Relaxed structures from a DFT study of these cases:
- a C vacancy with added 2 H near the interface of SiO2 on the polar faces of 4H-SiC
- a C vacancy near the interface of SiO2 on the polar faces of 4H-SiC

They can include metastable forms and reference structures, such as a clean host or a free molecule. Learned potentials proposed many of the starting structures, and made any amorphous part.

A periodic cell (C90H10O63Si120, charge +1, net moment 1 μB), relaxed in r2SCAN:
283
Lattice="11.0972 0 0 -0.4268 11.089 0 -0.8096 0.6209 25.9901" pbc="T T T"
C 4.072 4.638 0.488
C 4.939 1.638 0.627
C 3.182 7.628 0.609
C 10.862 0.111 0.741
C 7.972 1.042 0.712
C 1.895 2.384 0.738
C 0.982 5.303 0.708
C 6.17 6.867 0.679
C 8.288 9.027 0.682
C 2.327 10.561 0.736
C 10.024 3.052 0.764
C 7.044 3.893 0.753
C 9.195 6.07 0.794
C 0.194 8.29 0.784
C 5.314 9.818 0.763
Si 2.765 5.856 1.146
Si 3.635 2.902 1.209
Si 7.045 10.322 1.242
Si 6.607 2.177 1.317
Si 5.75 5.134 1.268
Si 7.865 7.323 1.33
Si 4.889 8.087 1.308
Si 1.906 8.82 1.319
Si 4.042 11.045 1.335
Si 1.469 0.662 1.353
Si 0.615 3.58 1.358
Si 8.75 4.321 1.362
Si -0.214 6.588 1.414
Si 9.994 9.5 1.355
Si 9.646 1.364 1.467
C 3.63 2.902 3.141
C 2.762 5.847 3.108
C 1.48 0.669 3.239
C 6.609 2.155 3.209
C 0.631 3.611 3.242
C 8.75 4.364 3.237
C 5.742 5.117 3.173
C 7.887 7.323 3.218
C 4.891 8.074 3.197
C 1.915 8.807 3.213
C 10.012 9.523 3.242
C 7.047 10.313 3.169
C 4.045 11.037 3.218
C 9.618 1.387 3.305
C -0.209 6.575 3.272
Si 6.184 0.43 3.825
Si 3.195 1.181 3.826
Si 8.322 2.638 3.848
Si 5.322 3.393 3.806
Si 2.351 4.13 3.794
Si 7.451 5.598 3.831
Si 4.46 6.344 3.8
Si 1.509 7.075 3.831
Si 6.603 8.574 3.815
Si 3.617 9.306 3.836
Si 0.224 1.897 3.896
Si 10.46 4.848 3.868
Si 9.594 7.807 3.869
Si 0.63 10.029 3.859
Si 8.738 10.753 3.875
C 6.183 0.422 5.723
C 3.195 1.176 5.736
C 8.332 2.643 5.724
C 5.329 3.389 5.711
C 2.354 4.132 5.713
C 7.456 5.6 5.731
C 4.466 6.348 5.715
C 1.506 7.076 5.735
C 6.6 8.57 5.724
C 3.616 9.301 5.736
C 0.217 1.899 5.78
C 10.462 4.854 5.754
C 9.596 7.811 5.759
C 0.632 10.033 5.763
C 8.734 10.759 5.765
Si 6.627 2.154 6.297
Si 3.625 2.902 6.339
Si 8.748 4.368 6.346
Si 5.742 5.117 6.337
Si 7.875 7.333 6.348
Si 4.046 11.021 6.34
Si 1.494 0.671 6.387
Si 9.595 1.401 6.362
Si 0.656 3.63 6.365
Si 2.775 5.848 6.366
Si -0.203 6.582 6.356
Si 4.894 8.072 6.355
Si 1.917 8.799 6.372
Si 10.02 9.536 6.384
Si 7.023 10.284 6.375
C 9.591 1.399 8.247
C 6.646 2.157 8.158
C 8.755 4.368 8.233
C 5.737 5.121 8.234
C -0.2 6.585 8.241
C 7.869 7.341 8.233
C 4.038 11.016 8.249
C 1.492 0.673 8.292
C 3.632 2.893 8.254
C 0.668 3.626 8.256
C 2.773 5.84 8.277
C 4.891 8.075 8.265
C 1.915 8.798 8.273
C 10.016 9.542 8.278
C 7.014 10.293 8.282
Si 4.956 1.661 8.715
Si 10.057 3.112 8.84
Si 7.018 3.876 8.799
Si 9.173 6.125 8.818
Si 7.882 0.936 8.884
Si 1.94 2.398 8.918
Si 4.049 4.605 8.906
Si 1.063 5.349 8.905
Si 6.169 6.843 8.881
Si 3.193 7.566 8.912
Si 0.2 8.304 8.895
Si 8.297 9.058 8.897
Si 5.306 9.799 8.912
Si 2.335 10.521 8.905
Si -0.659 11.272 8.901
H 5.283 1.76 10.194
C 10.063 3.1 10.71
C 7.005 3.895 10.663
C 9.16 6.135 10.674
C 7.834 0.957 10.817
C 1.95 2.396 10.843
C 4.051 4.586 10.831
C 1.052 5.341 10.824
C 6.156 6.85 10.788
C 3.185 7.559 10.83
C 0.169 8.289 10.793
C 8.272 9.068 10.799
C 5.271 9.833 10.838
C 2.271 10.482 10.806
C -0.687 11.283 10.801
Si 8.756 4.377 11.106
Si 1.452 0.667 11.428
Si 5.773 5.11 11.4
Si -0.266 6.561 11.406
Si 7.875 7.315 11.395
Si 1.858 8.762 11.436
Si 9.995 9.547 11.404
H 4.271 1.335 11.509
Si 9.577 1.442 11.461
Si 6.694 2.285 11.509
Si 0.612 3.625 11.471
Si 2.754 5.837 11.474
Si 4.883 8.063 11.483
Si 6.995 10.306 11.453
Si 3.888 10.849 11.612
Si 3.554 2.967 11.65
C 8.729 4.335 12.833
C 1.468 0.672 13.284
C 5.809 5.077 13.281
C -0.298 6.531 13.31
C 7.89 7.273 13.291
C 1.859 8.782 13.316
C 10.002 9.559 13.274
C 7.005 10.282 13.338
C 9.573 1.452 13.438
C 6.604 2.174 13.412
C 0.556 3.622 13.423
C 2.772 5.849 13.381
C 4.905 8.047 13.425
C 3.987 10.93 13.491
C 3.562 2.925 13.555
Si 7.631 5.442 13.812
Si 8.359 2.882 13.913
Si 10.186 4.795 13.866
Si 4.544 6.292 13.948
Si 1.402 7.062 13.925
Si 9.583 7.816 13.865
Si 0.6 10.037 13.911
Si 8.717 10.776 13.947
Si 6.156 0.41 13.995
Si 3.139 1.129 14.024
Si 0.213 1.869 14.013
Si 5.345 3.422 14.007
Si 6.651 8.524 13.981
Si 2.214 4.205 14.101
Si 3.531 9.174 14.097
C 8.717 4.42 15.164
H 1.247 7.127 15.372
O 9.524 7.95 15.494
O 6.047 0.449 15.603
O 2.931 1.018 15.645
O 5.533 3.638 15.629
O 4.775 6.157 15.574
O 6.976 8.567 15.609
O 0.648 10.209 15.555
O 8.72 10.521 15.576
O 0.411 1.657 15.669
O 1.93 4.497 15.7
O 3.292 8.896 15.696
Si 8.474 9.011 16.156
Si 1.498 0.537 16.264
H 8.696 4.46 16.25
Si 5.17 4.918 16.56
H 10.395 1.798 17.12
Si 2.366 5.12 17.146
O 2.411 6.735 17.149
Si 6.213 0.748 17.174
Si 3.057 8.224 17.172
O 7.444 1.779 17.324
O 3.851 4.547 17.414
O 6.247 5.301 17.69
O 8.74 8.963 17.72
O 4.877 1.459 17.765
O 4.529 8.158 17.816
O 6.06 10.394 17.873
O 1.197 11.501 17.858
O 10.008 1.543 17.968
O 2.076 9.106 18.105
Si 8.594 2.161 18.399
O 1.474 4.555 18.364
O 8.703 3.785 18.515
O 8.94 6.489 18.709
Si 5.563 9.06 18.66
Si 8.38 7.992 18.962
Si 1.46 10.327 18.978
O 6.767 8.065 19.065
Si 4.55 2.212 19.17
O 2.985 2.587 19.3
Si 5.875 5.043 19.293
O 5.479 3.486 19.43
Si 8.698 5.082 19.494
Si 1.871 3.68 19.688
O 0.04 10.019 19.662
O 8.144 1.456 19.783
H 4.821 5.931 19.772
O 4.828 9.55 19.995
O 0.521 2.971 20.233
O 7.228 5.232 20.159
O 2.487 10.677 20.2
O 4.967 1.156 20.309
O 9.03 8.596 20.296
O 9.811 4.87 20.637
Si 4.044 10.763 20.695
Si 10.074 9.702 20.836
O 2.43 4.641 20.896
Si 8.655 1.176 21.287
Si -0.526 3.605 21.313
O 9.244 11.001 21.323
O 9.494 2.493 21.738
O 1.056 6.71 21.745
O -0.233 9.04 22.084
O 7.338 0.932 22.213
Si 1.645 5.258 22.182
O 4.512 10.661 22.242
O 0.398 4.235 22.51
Si 0.199 7.647 22.751
Si 5.619 11.521 23.073
O 9.97 6.802 23.187
O 2.529 5.529 23.51
O 5.225 1.575 23.832
O 1.146 7.923 24.042
O 8.837 4.467 24.084
O 4.106 3.707 24.203
O 2.622 1.589 24.349
O 9.784 2.038 24.303
O 5.091 5.991 24.295
O 3.946 8.183 24.251
O 6.69 8.248 24.257
O 2.401 10.12 24.316
O 8.716 10.38 24.312
O 6.164 10.654 24.311
O 0.008 11.232 24.312
Si 9.598 5.883 24.454
Si 3.686 5.184 24.591
Si 4.073 2.212 24.734
Si 2.452 8.564 24.747
Si 5.333 7.516 24.798
Si 7.328 9.67 24.818
Si 1.507 11.32 24.881
Si 9.643 11.627 24.864
Si 8.81 3.126 25.024
O 7.46 2.141 25.305
O -0.086 5.666 25.27
O 8.562 6.776 25.338
H 1.003 3.016 25.632
H 6.266 4.504 25.648
H -0.636 8.864 25.678
H 4.47 10.448 25.661

A periodic cell (C90H10O63Si120, charge +2), relaxed in r2SCAN:
283
Lattice="11.0972 0 0 -0.4268 11.089 0 -0.8096 0.6209 25.9901" pbc="T T T"
C 4.077 4.638 0.492
C 4.943 1.638 0.631
C 3.187 7.628 0.612
C 10.867 0.112 0.743
C 7.977 1.042 0.714
C 1.901 2.384 0.741
C 0.987 5.304 0.71
C 6.174 6.867 0.682
C 8.294 9.027 0.684
C 2.332 10.561 0.739
C 10.029 3.053 0.766
C 7.049 3.893 0.757
C 9.2 6.071 0.796
C 0.2 8.291 0.787
C 5.318 9.818 0.767
Si 2.77 5.857 1.145
Si 3.64 2.902 1.208
Si 7.051 10.322 1.239
Si 6.611 2.177 1.316
Si 5.754 5.135 1.267
Si 7.87 7.324 1.328
Si 4.893 8.087 1.308
Si 1.913 8.82 1.319
Si 4.047 11.045 1.334
Si 1.474 0.662 1.352
Si 0.621 3.581 1.357
Si 8.755 4.322 1.36
Si -0.208 6.588 1.413
Si 9.999 9.501 1.352
Si 9.652 1.364 1.465
C 3.636 2.902 3.146
C 2.768 5.847 3.114
C 1.486 0.669 3.242
C 6.615 2.156 3.213
C 0.638 3.612 3.246
C 8.756 4.365 3.24
C 5.746 5.118 3.177
C 7.893 7.323 3.22
C 4.895 8.076 3.203
C 1.922 8.808 3.219
C 10.018 9.523 3.244
C 7.052 10.313 3.171
C 4.051 11.039 3.223
C 9.624 1.388 3.307
C -0.202 6.577 3.275
Si 6.19 0.43 3.822
Si 3.201 1.182 3.824
Si 8.327 2.639 3.844
Si 5.327 3.394 3.805
Si 2.358 4.13 3.794
Si 7.456 5.598 3.827
Si 4.465 6.346 3.8
Si 1.515 7.076 3.831
Si 6.608 8.574 3.811
Si 3.623 9.31 3.838
Si 0.231 1.898 3.892
Si 10.466 4.849 3.865
Si 9.599 7.807 3.866
Si 0.636 10.029 3.857
Si 8.744 10.753 3.87
C 6.191 0.423 5.727
C 3.201 1.176 5.744
C 8.339 2.643 5.727
C 5.334 3.389 5.718
C 2.363 4.131 5.725
C 7.459 5.6 5.733
C 4.47 6.351 5.72
C 1.513 7.078 5.742
C 6.604 8.569 5.724
C 0.226 1.9 5.779
C 10.468 4.856 5.755
C 9.601 7.81 5.76
C 3.623 9.308 5.75
C 0.638 10.033 5.767
C 8.741 10.759 5.764
Si 6.635 2.154 6.288
Si 3.632 2.898 6.34
Si 8.755 4.37 6.338
Si 5.745 5.12 6.334
Si 7.88 7.332 6.342
Si 4.056 11.031 6.341
Si 1.499 0.67 6.382
Si 9.605 1.4 6.351
Si 0.66 3.631 6.36
Si 2.781 5.849 6.368
Si -0.198 6.584 6.353
Si 4.901 8.074 6.354
Si 1.922 8.802 6.374
Si 10.024 9.534 6.379
Si 7.031 10.28 6.366
C 9.606 1.398 8.238
C 6.661 2.156 8.164
C 8.761 4.371 8.231
C 5.737 5.12 8.239
C -0.196 6.588 8.243
C 7.87 7.339 8.232
C 1.497 0.673 8.294
C 3.641 2.883 8.286
C 0.67 3.629 8.255
C 2.777 5.839 8.288
C 4.894 8.078 8.271
C 1.923 8.805 8.283
C 10.02 9.539 8.278
C 7.022 10.287 8.279
C 4.055 11.035 8.283
Si 4.984 1.678 8.716
Si 10.059 3.112 8.831
Si 7.027 3.884 8.783
Si 9.177 6.129 8.812
Si 7.91 0.922 8.861
Si 1.926 2.397 8.916
Si 4.048 4.603 8.912
Si 1.063 5.35 8.904
Si 6.171 6.844 8.878
Si 3.197 7.567 8.913
Si 0.206 8.306 8.894
Si 8.303 9.05 8.892
Si 5.317 9.798 8.912
Si 2.342 10.53 8.907
Si -0.653 11.265 8.894
H 5.435 1.79 10.257
C 10.042 3.098 10.704
C 6.988 3.876 10.652
C 9.156 6.134 10.67
C 7.887 0.921 10.794
C 1.872 2.397 10.841
C 4.041 4.537 10.845
C 1.042 5.34 10.828
C 6.147 6.84 10.788
C 3.185 7.552 10.836
C 0.175 8.294 10.795
C 8.271 9.052 10.798
C 5.274 9.848 10.842
C 2.292 10.514 10.813
C -0.684 11.267 10.798
Si 8.749 4.38 11.093
Si 1.431 0.663 11.437
Si 6.802 2.239 11.44
Si 5.759 5.097 11.402
Si -0.271 6.564 11.41
Si 7.868 7.304 11.396
Si 1.862 8.764 11.445
Si 9.991 9.538 11.407
Si 9.603 1.429 11.457
H 4.218 1.486 11.543
Si 0.568 3.635 11.474
Si 2.74 5.83 11.486
Si 4.878 8.057 11.493
Si 7.009 10.287 11.456
Si 3.896 10.839 11.632
Si 3.416 2.96 11.665
C 8.709 4.338 12.819
C 1.448 0.671 13.289
C 6.541 2.16 13.309
C 5.79 5.076 13.271
C -0.314 6.529 13.315
C 7.875 7.267 13.293
C 1.849 8.785 13.319
C 9.99 9.555 13.275
C 6.996 10.279 13.336
C 9.555 1.448 13.434
C 0.528 3.623 13.428
C 2.754 5.85 13.389
C 4.894 8.049 13.43
C 3.974 10.945 13.483
C 3.521 2.93 13.555
Si 7.606 5.438 13.806
Si 8.337 2.881 13.879
Si 10.161 4.792 13.867
Si 1.386 7.065 13.934
Si 9.568 7.813 13.871
Si 0.583 10.036 13.92
Si 6.145 0.409 13.977
Si 3.113 1.132 14.036
Si 0.195 1.87 14.025
Si 5.314 3.424 13.977
Si 4.53 6.29 13.952
Si 6.642 8.52 13.989
Si 8.706 10.77 13.951
Si 2.18 4.216 14.117
Si 3.517 9.17 14.103
C 8.669 4.399 15.151
H 1.233 7.138 15.381
O 9.512 7.948 15.496
O 6.059 0.506 15.577
O 5.527 3.613 15.594
O 4.781 6.14 15.567
O 6.97 8.57 15.612
O 0.63 10.208 15.559
O 8.712 10.521 15.576
O 2.918 1.007 15.65
O 0.405 1.658 15.674
O 1.893 4.503 15.707
O 3.285 8.907 15.697
H 8.634 4.416 16.237
Si 8.468 9.013 16.167
Si 1.484 0.532 16.279
Si 5.168 4.89 16.546
O 2.423 6.732 17.135
Si 6.216 0.762 17.167
H 10.409 1.831 17.153
Si 2.361 5.119 17.153
Si 3.056 8.226 17.179
O 7.45 1.787 17.323
O 3.842 4.518 17.382
O 6.249 5.27 17.668
O 8.749 8.97 17.725
O 4.877 1.464 17.758
O 4.532 8.162 17.806
O 6.057 10.393 17.831
O 1.19 11.496 17.867
O 10.007 1.537 17.979
O 2.069 9.104 18.103
Si 8.595 2.165 18.409
O 1.477 4.564 18.376
O 8.713 3.789 18.509
Si 5.569 9.067 18.645
O 8.944 6.492 18.704
Si 8.383 7.994 18.966
O 6.77 8.069 19.045
Si 1.457 10.32 18.989
Si 4.544 2.212 19.169
O 2.979 2.587 19.292
Si 5.877 5.039 19.279
O 5.473 3.486 19.425
Si 8.704 5.085 19.491
Si 1.872 3.68 19.699
H 4.821 5.937 19.735
O 0.036 10.011 19.666
O 8.136 1.46 19.788
O 4.84 9.566 19.977
O 7.228 5.236 20.143
O 0.519 2.973 20.236
O 2.49 10.667 20.203
O 4.962 1.158 20.307
O 9.023 8.597 20.304
O 9.81 4.873 20.638
Si 4.048 10.763 20.694
Si 10.07 9.701 20.845
O 2.435 4.637 20.904
Si 8.653 1.179 21.292
Si -0.527 3.609 21.317
O 9.243 11.004 21.323
O 9.492 2.497 21.74
O 1.062 6.712 21.748
O -0.233 9.042 22.09
O 7.339 0.933 22.218
Si 1.647 5.259 22.187
O 4.518 10.655 22.238
O 0.398 4.239 22.513
Si 0.203 7.648 22.753
Si 5.621 11.516 23.076
O 9.975 6.802 23.189
O 2.531 5.528 23.516
O 5.224 1.567 23.836
O 1.15 7.925 24.046
O 8.84 4.469 24.088
O 4.114 3.706 24.207
O 9.788 2.038 24.304
O 5.097 5.99 24.3
O 3.952 8.184 24.254
O 6.698 8.244 24.261
O 2.41 10.122 24.32
O 8.72 10.38 24.315
O 6.167 10.65 24.314
O 0.012 11.23 24.315
O 2.621 1.594 24.355
Si 9.604 5.883 24.455
Si 3.692 5.183 24.592
Si 4.076 2.212 24.734
Si 2.458 8.565 24.747
Si 5.339 7.516 24.798
Si 7.333 9.668 24.817
Si 1.511 11.32 24.881
Si 9.647 11.627 24.863
Si 8.814 3.126 25.023
O 7.464 2.141 25.308
O -0.08 5.663 25.273
O 8.573 6.78 25.342
H 1.009 3.016 25.635
H 6.27 4.505 25.651
H -0.627 8.864 25.682
H 4.474 10.448 25.664

A periodic cell (C90H10O63Si120, charge +3, net moment 1 μB), relaxed in r2SCAN:
283
Lattice="11.0972 0 0 -0.4268 11.089 0 -0.8096 0.6209 25.9901" pbc="T T T"
C 4.069 4.637 0.488
C 4.941 1.637 0.627
C 3.19 7.629 0.604
C 10.87 0.109 0.734
C 7.978 1.039 0.701
C 1.899 2.384 0.735
C 7.041 3.887 0.748
C 0.969 5.284 0.682
C 6.185 6.861 0.676
C 8.301 9.026 0.677
C 2.335 10.563 0.731
C 10.025 3.042 0.753
C 9.216 6.046 0.759
C 0.209 8.292 0.778
C 5.32 9.817 0.758
Si 3.638 2.902 1.212
Si 2.776 5.872 1.155
Si 7.046 10.324 1.239
Si 6.602 2.172 1.317
Si 5.749 5.135 1.272
Si 7.865 7.346 1.338
Si 4.896 8.092 1.31
Si 1.921 8.831 1.322
Si 4.046 11.047 1.335
Si 1.474 0.661 1.352
Si 0.607 3.565 1.364
Si 8.748 4.303 1.359
Si -0.202 6.619 1.432
Si 10 9.509 1.356
Si 9.649 1.356 1.466
C 3.634 2.9 3.143
C 2.763 5.847 3.108
C 1.487 0.669 3.238
C 6.615 2.152 3.208
C 0.635 3.611 3.241
C 8.755 4.363 3.23
C 5.745 5.115 3.173
C 7.899 7.318 3.214
C 4.896 8.073 3.198
C 1.923 8.809 3.215
C 10.021 9.522 3.24
C 7.055 10.31 3.165
C 4.052 11.036 3.219
C 9.624 1.385 3.301
C -0.203 6.575 3.27
Si 6.189 0.428 3.827
Si 3.201 1.18 3.828
Si 8.326 2.636 3.847
Si 5.326 3.391 3.809
Si 2.357 4.128 3.798
Si 7.454 5.594 3.832
Si 4.466 6.345 3.805
Si 1.52 7.082 3.84
Si 6.607 8.576 3.816
Si 3.625 9.311 3.843
Si 0.23 1.895 3.896
Si 10.462 4.845 3.869
Si 9.598 7.814 3.877
Si 0.638 10.032 3.863
Si 8.743 10.753 3.875
C 6.192 0.421 5.724
C 3.201 1.175 5.74
C 8.34 2.643 5.722
C 5.334 3.387 5.714
C 2.361 4.13 5.719
C 7.459 5.599 5.729
C 4.469 6.349 5.717
C 1.512 7.077 5.74
C 6.606 8.567 5.721
C 3.623 9.306 5.746
C 0.225 1.9 5.776
C 10.467 4.856 5.751
C 9.601 7.81 5.76
C 0.638 10.033 5.765
C 8.741 10.758 5.762
Si 6.635 2.152 6.293
Si 3.631 2.897 6.344
Si 8.754 4.369 6.344
Si 5.745 5.117 6.339
Si 7.879 7.33 6.349
Si 4.056 11.028 6.346
Si 1.5 0.67 6.387
Si 9.605 1.399 6.356
Si 0.659 3.631 6.364
Si 2.78 5.846 6.373
Si -0.198 6.582 6.36
Si 4.9 8.072 6.359
Si 1.923 8.802 6.38
Si 10.026 9.535 6.386
Si 7.032 10.28 6.372
C 9.605 1.398 8.238
C 6.661 2.154 8.159
C 8.76 4.369 8.231
C 5.737 5.118 8.238
C -0.196 6.587 8.242
C 7.87 7.338 8.231
C 1.497 0.673 8.293
C 3.639 2.884 8.276
C 0.669 3.629 8.253
C 2.777 5.838 8.286
C 4.895 8.077 8.269
C 1.923 8.804 8.282
C 10.02 9.538 8.277
C 7.022 10.287 8.279
C 4.053 11.031 8.273
Si 4.981 1.675 8.72
Si 10.059 3.112 8.835
Si 7.025 3.879 8.787
Si 9.177 6.128 8.816
Si 7.907 0.924 8.865
Si 1.928 2.398 8.919
Si 4.048 4.599 8.915
Si 1.063 5.349 8.909
Si 6.171 6.842 8.883
Si 3.198 7.565 8.917
Si 0.206 8.306 8.898
Si 8.303 9.05 8.897
Si 5.316 9.799 8.914
Si 2.344 10.531 8.909
Si -0.652 11.266 8.898
H 5.39 1.773 10.228
C 10.044 3.098 10.704
C 6.986 3.872 10.655
C 9.156 6.133 10.67
C 7.883 0.922 10.796
C 1.877 2.397 10.84
C 4.042 4.536 10.845
C 1.043 5.34 10.828
C 6.148 6.839 10.788
C 3.186 7.552 10.835
C 0.177 8.295 10.795
C 8.272 9.052 10.798
C 5.275 9.848 10.841
C 2.297 10.518 10.812
C -0.682 11.267 10.798
Si 8.751 4.38 11.098
Si 1.435 0.665 11.439
Si 5.758 5.097 11.408
Si -0.269 6.565 11.413
Si 7.869 7.305 11.401
Si 1.865 8.766 11.447
Si 9.993 9.538 11.411
Si 9.607 1.43 11.463
Si 6.828 2.247 11.471
Si 0.571 3.635 11.478
Si 2.742 5.83 11.489
Si 4.88 8.057 11.496
Si 7.009 10.286 11.461
H 4.235 1.496 11.554
Si 3.9 10.84 11.636
Si 3.421 2.959 11.67
C 8.711 4.337 12.822
C 1.451 0.672 13.289
C 6.548 2.161 13.324
C 5.792 5.077 13.274
C -0.312 6.53 13.315
C 7.878 7.267 13.295
C 1.851 8.786 13.319
C 9.992 9.556 13.276
C 6.998 10.279 13.337
C 9.558 1.449 13.435
C 0.531 3.624 13.427
C 2.756 5.851 13.389
C 4.896 8.05 13.43
C 3.977 10.946 13.484
C 3.524 2.931 13.558
Si 7.608 5.439 13.81
Si 8.345 2.883 13.892
Si 10.165 4.794 13.869
Si 1.388 7.066 13.935
Si 9.57 7.815 13.874
Si 0.586 10.037 13.921
Si 6.147 0.407 13.984
Si 3.116 1.133 14.038
Si 0.199 1.871 14.028
Si 5.316 3.426 13.987
Si 4.531 6.291 13.955
Si 6.644 8.52 13.993
Si 8.709 10.77 13.954
Si 2.182 4.217 14.12
Si 3.518 9.17 14.105
C 8.675 4.404 15.155
H 1.234 7.14 15.382
O 9.513 7.95 15.498
O 6.055 0.501 15.582
O 5.528 3.617 15.601
O 4.78 6.142 15.569
O 6.972 8.571 15.613
O 0.633 10.21 15.559
O 8.714 10.523 15.578
O 2.921 1.008 15.652
O 0.407 1.661 15.674
O 1.892 4.504 15.709
O 3.285 8.905 15.697
H 8.644 4.423 16.242
Si 8.469 9.015 16.17
Si 1.485 0.534 16.279
Si 5.166 4.894 16.553
O 2.418 6.733 17.138
Si 6.217 0.76 17.17
H 10.416 1.833 17.166
Si 2.358 5.12 17.156
Si 3.054 8.226 17.18
O 7.452 1.786 17.318
O 3.839 4.52 17.387
O 6.247 5.274 17.674
O 8.748 8.974 17.728
O 4.881 1.464 17.765
O 4.529 8.162 17.809
O 6.059 10.392 17.836
O 1.189 11.502 17.867
O 10.008 1.539 17.99
O 2.067 9.106 18.101
Si 8.593 2.168 18.405
O 1.475 4.563 18.38
O 8.709 3.792 18.507
Si 5.567 9.066 18.646
O 8.945 6.496 18.704
Si 8.381 7.995 18.966
O 6.768 8.068 19.049
Si 1.455 10.323 18.984
Si 4.547 2.214 19.174
O 2.98 2.584 19.297
Si 5.874 5.043 19.285
O 5.472 3.489 19.434
Si 8.7 5.089 19.487
Si 1.871 3.675 19.697
H 4.818 5.94 19.743
O 0.033 10.016 19.661
O 8.127 1.468 19.787
O 4.839 9.566 19.979
O 7.227 5.239 20.148
O 0.52 2.972 20.245
O 2.484 10.668 20.203
O 4.96 1.161 20.317
O 9.021 8.598 20.307
O 9.806 4.876 20.637
Si 4.042 10.763 20.688
Si 10.065 9.71 20.834
O 2.432 4.631 20.91
Si 8.649 1.184 21.285
Si -0.534 3.61 21.311
O 9.239 11.01 21.325
O 9.484 2.502 21.745
O 1.066 6.716 21.744
O -0.236 9.055 22.087
O 7.339 0.934 22.224
Si 1.64 5.258 22.18
O 4.508 10.652 22.238
O 0.381 4.251 22.518
Si 0.207 7.662 22.734
Si 5.616 11.51 23.062
O 9.972 6.811 23.174
O 2.514 5.525 23.524
O 5.228 1.554 23.849
O 1.147 7.932 24.039
O 8.829 4.466 24.084
O 4.121 3.706 24.207
O 9.787 2.033 24.299
O 5.095 5.987 24.298
O 3.96 8.187 24.252
O 6.72 8.222 24.269
O 2.42 10.126 24.319
O 8.724 10.371 24.311
O 6.161 10.63 24.301
O 0.016 11.223 24.309
O 2.616 1.601 24.352
Si 9.597 5.875 24.41
Si 3.687 5.181 24.579
Si 4.075 2.209 24.726
Si 2.461 8.567 24.73
Si 5.342 7.512 24.787
Si 7.334 9.665 24.803
Si 1.515 11.322 24.87
Si 9.651 11.62 24.85
Si 8.808 3.114 25.011
O 7.458 2.133 25.303
O -0.101 5.721 25.279
O 8.594 6.779 25.349
H 1.007 3.018 25.629
H 6.261 4.496 25.642
H -0.62 8.861 25.672
H 4.476 10.447 25.656
